DFT results

When PtPb2 [Fm-3m] is calculated with LDA+SOC, the atomic volume is 24.3 Å³/atom.